Compound & Space group & System & Method & Result \\
\hline
GePb3 & P-4m2 & at 1 GPa & PBE & a-axis length 4.695 angstrom; mass density 7.716 g cm⁻³; average nearest-neighbor distance ⟨d_NN⟩ 2.851 angstrom; shortest Ge–X distance (X in the first shell) 2.804 angstrom; maximum distance from Ge to its first-shell neighbors 2.804 angstrom; relative volume variation -3.093 % \\
Ti4AlSiC2 & Pm & at 10 GPa & PBEsol & a-axis length 4.641 angstrom; lattice constant b 2.953 angstrom; length of lattice vector c 7.272 angstrom; mass density 4.543 g cm⁻³; average nearest-neighbor distance ⟨d_NN⟩ 2.131 angstrom; shortest C–X distance (X in the first shell) 2.017 angstrom \\